| Crystal | System | Method | Remark | Result |
|---|---|---|---|---|
| a free-standing (110) film of 2 cation layers cut from tetragonal (P42/nmc) ZrO2 | indexed on a 3.6 × 3.6 × 5.2 Å cell, bare, held to its symmetry | r2SCAN+rVV10 | not checked against measurements; keeps its phase only while its symmetry is held | vertical distance from cation layer 1 to cation layer 2, counted from the surface and averaged over the upper and lower faces 2.631 Å |
| a free-standing (111) film of 3 cation layers cut from polar orthorhombic (Pca21) HfO2 | polar axis c, with 4 H2O taken up on each face per 45 Å² cell | r2SCAN+rVV10 | not checked against measurements | d_1,2 (cation layers numbered from the P+ surface) 2.967 Å; d_2,3 (cation layers numbered from the P+ surface) 2.948 Å |
| free-standing Hf₀.₅Zr₀.₅O₂ slab (parent phase: tetragonal P42/nmc, orientation: (101), cation layers: 6) | bare slab with cations ordered in alternating Hf and Zr planes, Miller indices for a 3.6 × 3.6 × 5.2 Å cell | r2SCAN+rVV10 | not checked against measurements | vertical distance from cation layer 1 to cation layer 2, counted from the surface and averaged over the upper and lower faces 2.890 Å; vertical distance from cation layer 2 to cation layer 3, counted from the surface and averaged over the upper and lower faces 2.938 Å; vertical distance from cation layer 3 to cation layer 4, counted from the surface and averaged over the upper and lower faces 2.939 Å |
| substrate-free ultrathin film of anatase-type TiO₂ (parent space group I41/amd, (001) orientation, 6 cation layers) | 2×2 cell, with 1 × (O replaced by 2 F) on each face per 57 Å² cell | r2SCAN+rVV10 | not checked against measurements | vertical distance from cation layer 1 to cation layer 2, counted from the surface and averaged over the upper and lower faces 2.344 Å; vertical distance from cation layer 2 to cation layer 3, counted from the surface and averaged over the upper and lower faces 2.388 Å; vertical distance from cation layer 3 to cation layer 4, counted from the surface and averaged over the upper and lower faces 2.381 Å |
| free-standing (112̄0)-cut membrane of corundum-structured Al₂O₃ (R3̄c) comprising 6 cationic layers | indexing cell 4.8 Å × 4.8 Å × 13.0 Å, NH₃ uptake of 2 per 36 Å² per side | r2SCAN+rVV10 | not checked against measurements | vertical distance from cation layer 1 to cation layer 2, counted from the surface and averaged over the upper and lower faces 2.377 Å; vertical distance from cation layer 2 to cation layer 3, counted from the surface and averaged over the upper and lower faces 2.380 Å; vertical distance from cation layer 3 to cation layer 4, counted from the surface and averaged over the upper and lower faces 2.373 Å |